2×1 reconstructed (100) face of silicon with one OH and one hydrogen per dimer in a same-side arrangement along the row, after 3.4 OH groups per square nanometer are swapped for fluorine, recoil ejection of SiF from the surface, T = 0 K, supercell area 1.18 nm², one trajectory following a 8.666 eV outward normal recoil of the whole SiF species, with its Si atom 1.51 Å deeper than the topmost atom and 3 Si–Si bonds to the surface / r2SCAN molecular dynamics / kinetic energy of the SiF along the normal (at 8.8 fs): 7.68 eV / kinetic energy of the SiF along the normal (at 19.3 fs): 5.38 eV / kinetic energy of the SiF along the normal (at 29.8 fs): 3.65 eV / kinetic energy of the SiF along the normal (at 44.8 fs): 2.62 eV / kinetic energy of the SiF along the normal (at 61.3 fs): 2.07 eV / kinetic energy of the SiF along the normal (at 79.3 fs): 1.52 eV